1. rutile cell of 8 TiO₂ formula units in which tin replaces 2 of the titanium atoms, single quasirandom configuration, fully relaxed at zero pressure: r²SCAN+rVV10 (remark: not checked against measurements) energy above the phase-separated mixture of 0.75 rutile TiO₂ and 0.25 rutile SnO₂ 70.1 meV per formula unit
2. hydroxyl-covered (0001) face of alpha-Al₂O₃ bearing 15.3 bridged OH groups per square nanometre, surface O atom (bonded to H and 2 Al, and to In of the adsorbate; donating 2 H bonds to O; 0.1 Å above the adsorbate-free surface's top heavy atom) beside intact adsorbed InMe3, θ = 0.73 nm⁻²: r²SCAN+rVV10 length of the O–H bond 0.98 Å, length of the shortest oxygen–aluminum bond 1.87 Å, longest O–Al bond length 2.04 Å, surface–adsorbate O–In bond length 2.33 Å, shortest donated H-bond distance d(H···O) 2.04 Å
3. gaseous Si(NMe2)2(OiPr)⁻, singlet, anion of: bis(dimethylamido)(isopropoxo)silicon: ωB97X-D3(BJ) charge on the Si atom from Hirshfeld population analysis (HPA) 0.03 e, algebraically smallest sum of Hirshfeld atomic charges over one N(CH₃)₂ ligand -0.35 e, max. Hirshfeld charge per NMe₂ ligand -0.33 e, Hirshfeld charge q(OiPr) -0.34 e
4. an isolated pair of neutral F and Ca atoms, lowest electronic state found, head-on collision, by centre-of-mass energy: scalar-relativistic LDA (remark: not checked against measurements) classical turning point at 1000 eV 0.3704 Å, classical turning point at 3000 eV 0.2274 Å
5. process e⁻ + Co(CO)₂(NO)(PH₃) → Co(CO)₂(NO)⁻ + PH₃ (DEA, gas phase): B2GP-PLYP-D3(BJ)//ωB97X-D3(BJ) (remark: not checked against measurements) thermochemical onset at 0 K -0.21 eV
6. gas-phase dissociative electron attachment e⁻ + AlMe2(AsH3) → AlMe(AsH3)⁻ + CH3: PBE0-D3(BJ)//ωB97X-D3(BJ) (remark: not checked against measurements) thermochemical onset at 0 K 1.92 eV
7. gaseous AlBr2I⁺, doublet, cation of: dibromoiodoaluminium: ωB97X-D3(BJ) harmonic wavenumber of normal mode 1 of 6 in order of increasing frequency 64 1/cm, harmonic wavenumber of normal mode 2 of 6 in order of increasing frequency 91 1/cm, harmonic wavenumber of normal mode 3 of 6 in order of increasing frequency 127 1/cm, harmonic wavenumber of normal mode 4 of 6 in order of increasing frequency 216 1/cm, harmonic wavenumber of normal mode 5 of 6 in order of increasing frequency 344 1/cm, harmonic wavenumber of normal mode 6 of 6 in order of increasing frequency 617 1/cm
8. amorphous mixed oxide of indium, gallium and zinc in the atomic proportions 2:2:1, O atom (bonded to 4 In at 2.11 to 2.39 Å), defect-free, melt-quenched sample 3: r²SCAN with semicore states (remark: such values missed their lab check; a learned potential made the glass) ¹⁷O quadrupolar coupling constant C_Q -2.11 MHz
9. loss of one H atom from adsorbed CH₂CH to the Pt(111) surface, leaving C₂H₂* and H*: rev-vdW-DF2 C-H separation at the saddle point for the dissociating bond 1.45 Å, absolute value of the transition-state imaginary frequency, frozen slab 711 1/cm, Bader charge on the adsorbate in the transition state (net) -0.02 e, zero-point energy contribution to the forward activation barrier -0.12 eV
10. MoIr₃ (P6₃/mmc): PBEsol + Boltzmann transport (remark: the same calculation in r2SCAN missed its lab check) phonon-limited electrical resistivity along a at 295 K 13.5 uOhm cm, electrical resistivity due to phonon scattering at 295 K, current along c 13.2 uOhm cm, direction-averaged phonon-limited resistivity at 295 K 13.4 uOhm cm
11. antipolar orthorhombic Pbca Hf₀.₅Zr₀.₅O₂ with a gallium cation fraction of 6.25% and a compensating oxygen-vacancy concentration of 1.56% of O sites, on a (001) polar-phase template at -1% epitaxial strain, in its own energetically favored orientation, one Hf₁₅Zr₁₅Ga₂O₆₃ quasirandom configuration: r²SCAN+rVV10 effective coordination number of O 3.4, average bond length of O 2.121 Å
12. gas-phase dissociation SiI(NMe2)2⁻ → SiI(NMe2)⁻ + NMe2: ωB97M-V//ωB97X-D3(BJ) (remark: not checked against measurements) E_diss at 0 K 3.41 eV
13. Al₃Sc (Pm-3m), Na_Al: PBEsol on r²SCAN geometries (remark: not checked against measurements) Na impurity formation energy, referenced to bulk Na and bulk Al 1.77 eV
14. methylated amorphous SiO2 (a model of SiOCH), with 2.8 Si-CH3 and 1.4 OH per nm², reaction O-H* + SiMe2(NMe2)2 → O-SiMe2(NMe2)* + HNMe2 (SiMe2(NMe2)2 = bis(dimethylamino)dimethylsilane), 1.45 nm² cell: ωB97M-V//r²SCAN+rVV10 (remark: not checked against measurements; one patch of a glass that a learned potential made; the slab may have a lower form) reaction energy from the separated reactants to the adsorbed products -1.60 eV, ΔE_rxn (separated reactants → separated products) -1.14 eV, by-product desorption energy 0.46 eV
15. dissociative electron ionisation of an isolated TiF₄(CO) molecule into TiF₄⁺, neutral CO and 2 outgoing electrons: PBE0-D3(BJ)//ωB97X-D3(BJ) (remark: not checked against measurements) thermochemical onset at 0 K 14.44 eV
16. Al₂SiO₅ in the amorphous state, reaction Si-O + HF → Si-F + H-O of one molecule with one Si-O bond, for a representative 1.7 Å bond between the Si under attack (bound to 4 O) and the leaving-group O (bound to 2 Si and 1 Al, at 92° and 139° to the bond): r²SCAN+rVV10 (remark: barely checked against measurements; a learned potential made the glass; other bonds change too; probably about 0.2 eV too low, to judge by coupled cluster on molecules; the search is unsure in glasses with a metal; includes the molecule's move from another atom, where it may react more easily) reaction barrier measured from the molecule's most stable state beside the bond 1.39 eV
17. OH-terminated amorphous HfO₂ (6.7 OH nm⁻²), reaction O-H* + MoOF4 → O-MoOF3* + HF, 1.19 nm² periodic slab model: HSE06-D3(BJ)//r²SCAN+rVV10 (remark: r2SCAN+rVV10 missed its lab check on barriers; includes a rearrangement of the surface; one patch of a glass that a learned potential made; the adsorbed molecule has a nearly broken bond; the products lie above the transition state; the saddle covers only part of the step) activation barrier relative to the adsorbed state 0.79 eV
18. In-Zn-O in the amorphous phase (In:Zn at. ratio 2:1), In atom (bonded to 5 O; 2.73 Å from the defect) at interstitial H (charge +1; as a hydroxyl; nearest metals Zn at 2.4 Å, In at 2.7 Å, In at 2.7 Å, Zn at 2.8 Å and In at 2.9 Å): r2SCAN (remark: not checked against measurements; a learned potential made the glass; includes a lasting rearrangement of the glass; without the cell's charged background, about 0.2 eV higher per unit of positive charge; with the core hole its sign may differ) In 1s XPS binding energy shift (initial-state approximation) referenced to the mean of all In sites in the defect-free film -0.09 eV, In 1s binding energy shift without final-state effects, relative to the same atom in the absence of the defect 0.00 eV
19. Ga₂O₃ in the amorphous state, H atom (nearest O at 0.988 and 2.83 Å; its O has Ga at 1.93 Å (which has 4 O), Ga at 1.94 Å (4 O)) at an O vacancy holding two H (charge +1; as one H on metal and a hydroxyl; the missing O was bonded to 3 Ga; nearest metals Ga at 1.9 Å, Ga at 1.9 Å, Ga at 2.5 Å, Ga at 3.3 Å and Ga at 3.5 Å): HSE06 on r²SCAN geometries (remark: not checked against measurements; a learned potential made the glass; this form is never the stable one in HSE06) one-third of the trace of the ¹H hyperfine tensor -6.3 MHz, smallest-magnitude eigenvalue of the ¹H hyperfine matrix -18.4 MHz, principal hyperfine parameter Aii of ¹H (second largest in magnitude) 22.1 MHz, largest-magnitude principal value of the ¹H hyperfine tensor -22.6 MHz
20. monoclinic (P21/c) ZrO2 with Si on 6.25% of the cation sites, clamped to the polar phase's (111) plane at 0% biaxial strain, in its own lowest orientation, one quasi-random Zr30Si2O64 cell: r²SCAN+rVV10 (remark: not checked against measurements; the monoclinic phase is strongly distorted) energy relative to the polar orthorhombic Pca2_1 film 33.0 meV per formula unit
21. otherwise H-covered Si(110), band of the umbrella of CH3 bonded to Si (one mode per cell) at the reacting site before the step SiH2CH3* → SiH* + CH4(g) (at two bonded surface atoms (Si-SiH2CH3 and Si-H)), 1.3 nm² cell: rev-vdW-DF2 (remark: not checked against measurements) IIR per cell (E ⊥ surface) 2.6 km/mol
22. Lu/Ta co-substituted Pca2₁ ZrO₂ (Lu on 3.12% of cation sites, Ta on 3.12% of cation sites), zero pressure, one Zr₃₀LuTaO₆₄ SQS: r²SCAN+rVV10 (remark: not checked against measurements) a-axis length 5.270 Å, unit-cell dimension along the b axis 5.060 Å, lattice constant c 5.083 Å
23. bare (111)-oriented iridium surface, C atom (in CH3; bonded to 3 H, and to Ir of the surface) of the adsorbed product of the step NMe2* → NMe* + CH3* (earlier: NMe2 is adsorbed alone), θ = 0.98 nm⁻²: PBEsol ΔSCF on r²SCAN+rVV10 geometries (remark: its lab check passed, but had no case like this; the product may have lower forms) C 1s binding energy (referenced to the Fermi level, calibrated to one measured line) 282.84 eV
24. Pt₂CuIn (P4/mmm), after r2SCAN structural relaxation: HSE06 specific Sharvin conductance, (001) plane 0.648 ×10¹⁵ S/m², specific Sharvin conductance, (100) plane 0.474 ×10¹⁵ S/m², specific Sharvin conductance, (110) plane 0.494 ×10¹⁵ S/m², specific Sharvin conductance, (101) plane 0.591 ×10¹⁵ S/m², specific Sharvin conductance, (111) plane 0.563 ×10¹⁵ S/m²
25. gaseous BEtCl2⁻, doublet, anion of: dichloro(ethyl)borane: ωB97X-D3(BJ) (remark: the ion is at best metastable) distance between the central B atom and a coordinating C atom 1.601 Å, distance between the central B atom and a coordinating Cl atom 1.879 Å, C-B-Cl bond angle 113 deg, Cl-B-Cl bond angle 111 deg
26. a 7-layer stack of H-MoTe2 in AbA BcB CaC AbA BcB CaC AbA stacking, sites lettered from the bottom, anions in capitals: r²SCAN+rVV10 (remark: not checked against measurements) average electrostatic potential at the atoms of layer 2 relative to those of layer 1 (layers numbered from the bottom) -44.6 mV, areal density of electrons transferred upward from layer 1 to layer 2 1.44 ×10¹² cm⁻², average electrostatic potential at the atoms of layer 3 relative to those of layer 2 (layers numbered from the bottom) -52.9 mV, areal density of electrons transferred upward from layer 2 to layer 3 1.57 ×10¹² cm⁻², average electrostatic potential at the atoms of layer 4 relative to those of layer 3 (layers numbered from the bottom) -53.4 mV, areal density of electrons transferred upward from layer 3 to layer 4 1.58 ×10¹² cm⁻²
27. free-standing (110)-cut membrane of rutile-structured TiO₂ (P42/mnm) comprising 8 cationic layers, pristine surface: one-shot HSE06 on r²SCAN+rVV10 orbitals and geometries (remark: this method missed its lab check; the k-mesh can miss a band edge) bulk-referenced ionization potential (average of the two surfaces) 8.16 eV
28. periclase (MgO), Li_Mg, charge state -1, free-carrier scattering neglected, defect concentration 1 × 10²⁰ cm⁻³: PBEsol (partly with r²SCAN force constants) + T-matrix and Boltzmann transport (remark: the same calculation in r2SCAN missed its lab check on dopants that give free carriers; the defect's scattering is probably a little low) average phonon-defect relaxation rate 1/τ at 2 THz, force-constant change only 0.11 ns⁻¹, average phonon-defect relaxation rate 1/τ at 3 THz, force-constant change only 0.94 ns⁻¹, average phonon-defect relaxation rate 1/τ at 4 THz, force-constant change only 12 ns⁻¹, average phonon-defect relaxation rate 1/τ at 6 THz, force-constant change only 53 ns⁻¹, average phonon-defect relaxation rate 1/τ at 8 THz, force-constant change only 49 ns⁻¹, average phonon-defect relaxation rate 1/τ at 12 THz, force-constant change only 94 ns⁻¹
29. polar orthorhombic ZrO₂ (space group 29) with a cation-site Ge fraction of 6.25%, (001) film, in-plane biaxial strain +1%, a single quasi-random Zr₃₀Ge₂O₆₄ configuration, best (lowest) unconstrained path found for reversing P in 32 f.u.: HSE06 on r²SCAN+rVV10 geometries calculated energy gap (at the transition state) 5.7 eV
30. amorphous In-Zn oxide (In:Zn = 5:1), O atom (bonded to 2 In and 1 Zn at 1.92 to 2.07 Å), defect-free, quenched sample 1: r2SCAN (remark: such values missed their lab check; a learned potential made the glass; the sign means little, as η is near 1) ¹⁷O quadrupolar coupling constant C_Q 4.62 MHz, asymmetry ηQ of the quadrupole coupling tensor 0.94
31. molybdenite (MoS₂) (P6₃/mmc), Pd_Mo: DD-RSH-CAM (remark: this charge state isn't settled) shortest Pd–S separation, defect charge +1 2.31 Å, magnitude of the Pd displacement from its lattice site for defect charge +1 0.49 Å, shortest Pd–S separation, defect charge 0 2.31 Å, magnitude of the Pd displacement from its lattice site for defect charge 0 0.53 Å, shortest Pd–S separation, defect charge -1 2.30 Å, magnitude of the Pd displacement from its lattice site for defect charge -1 0.57 Å
32. clean (100) surface of TiN, reaction thiophene → C4H3S* + H* (by C-H scission, on the surface's metal atoms), 1.16 nm² periodic slab model: r²SCAN+rVV10 (remark: this method missed its lab check on barriers) activation barrier relative to the adsorbed state 1.83 eV, apparent activation energy relative to the separated reactants 0.54 eV